Computed values

Compound	Symmetry	Case	Theory	Remark	Result
LaPtGa3	I4mm	-	HSE12s	-	calculated E_gap 0.00 eV
Cs4SSe	R-3m	-	r2SCAN	-	a-axis lattice constant 5.874 Å; unit-cell parameter c 28.80 Å; ρ 3.720 g/cm^3; average distance from each atom to its closest neighbor 3.561 Å
RaSnF6	R-3	12 GPa	LDA (VWN)	-	calculated lowest direct bandgap 5.399 eV
GaSe2	P-1	-	r2SCAN+D3(BJ)	-	a-axis lattice constant 3.852 Å; unit-cell parameter c 7.830 Å; ρ 4.902 g/cm^3; average distance from each atom to its closest neighbor 2.375 Å; average nearest-neighbor distance around Ga (CN = 4) 2.438 Å
Mn3HgS3Te	Pmm2	-	PBEsol+SOC	not the ground state	calculated E_gap 0.00 eV
SnGeO4	I-4m2	(001)-plane biaxial strain: -2.4%	r2SCAN	-	lattice strain Δd/d_0 of the (001) planes 2.887 %
AgCu2Sn	I-4m2	-	PBEsol	-	mean atomic volume 15.3 Å³/atom
LuAlO3	R-3c	in the LaAlO3 lattice	PBEsol	-	calculated lowest direct bandgap 4.399 eV
MgCdO2	R3m	(0001)-plane biaxial strain: +3.6%	rVV10	-	mean atomic volume 15.2 Å³/atom
LaAlCl6	Fm-3m	-	PET-MAD-S 1.6 (machine-learned potential)	without LO-TO splitting	top zone-centre optical mode 372 cm-1
TiTa2Cr	P4/mmm	-	MS0	-	mean atomic volume 15.9 Å³/atom
CdSiN2	I-42d	-1.2% biaxial strain in the (001) plane	r2SCAN	-	mean atomic volume 11.7 Å³/atom